{"formula": "K2NaWF6", "sg": "#225", "xc": "r2SCAN+U", "remark": "the magnetic order is undecided", "maximum local magnetic moment [μB]": 1.48, "volume magnetization μ0M [T]": 0.23, "FM stabilisation energy against the most favourable competing order [meV per magnetic atom]": 0.0}